{"compound": "orthorhombic Mo1 Pt3 Si4", "space_group": "Pnma", "system": "(118) surface", "method": "DFT-PBEsol", "E_vac − E_F [eV]": 4.9}
{"compound": "orthorhombic N1 Ta1 Ti1", "space_group": "Cmmm", "system": "(111) surface", "method": "DFT-r2SCAN", "E_vac − E_F [eV]": 3.3}
{"compound": "trigonal divanadium carbide", "space_group": "P3̄m1", "system": "(011̄2) surface", "method": "DFT-PBEsol", "E_vac − E_F [eV]": 4.0}
{"compound": "orthorhombic hafnium monosilicide", "space_group": "Cmcm", "system": "(111) surface", "method": "DFT-r2SCAN", "E_vac − E_F [eV]": 4.2}
{"compound": "tetragonal Ni3 P4 Pr2", "space_group": "P4̄m2", "system": "(112) surface, no spin", "method": "DFT-r2SCAN", "E_vac − E_F [eV]": 3.8}
{"compound": "monoclinic Fe1 Nb1 Se3", "space_group": "P2₁/m", "system": "(100) surface", "method": "r2SCAN+rVV10", "E_vac − E_F [eV]": 5.4}
{"compound": "orthorhombic Si4 Ti5", "space_group": "Pnma", "system": "(010) surface", "method": "DFT-r2SCAN", "E_vac − E_F [eV]": 5.1}
{"compound": "tetragonal Nb2 Sc1 Si2", "space_group": "P4/mbm", "system": "(100) surface", "method": "DFT-r2SCAN", "E_vac − E_F [eV]": 3.6}
{"compound": "Sc2Zn2In", "space_group": "P4/mbm", "system": "(111) surface", "method": "DFT-r2SCAN", "E_vac − E_F [eV]": 3.8}
{"compound": "hexagonal Al1 N2 Y3", "space_group": "P6₃/mmc", "system": "(101̄0) surface", "method": "r2SCAN+rVV10", "E_vac − E_F [eV]": 2.8}
{"compound": "SrCu2Ga", "space_group": "R-3m", "system": "(10-14) surface", "method": "DFT-PBEsol", "E_vac − E_F [eV]": 3.2}
{"compound": "orthorhombic Au6 Cu5", "space_group": "Immm", "system": "(011) surface", "method": "RPBE", "E_vac − E_F [eV]": 4.6}
{"compound": "orthorhombic Ni1 Te2 Zr1", "space_group": "Cmce", "system": "(010) surface, no spin", "method": "r2SCAN+rVV10", "E_vac − E_F [eV]": 4.8}
{"compound": "Sn4Sb2P", "space_group": "R-3m", "system": "(10-17) surface", "method": "r2SCAN+rVV10", "E_vac − E_F [eV]": 4.2}
{"compound": "HfZr2C2", "space_group": "Fddd", "system": "(001) surface", "method": "DFT-r2SCAN", "E_vac − E_F [eV]": 3.0}
{"compound": "PrIrAl6", "space_group": "P4/mmm", "system": "(001) surface", "method": "DFT-r2SCAN", "E_vac − E_F [eV]": 3.5}